SnSi2 (space group I4/mmm, no. 139) by GFN1-xTB (tight binding) → cell volume per atom 16.8 Å³ per atom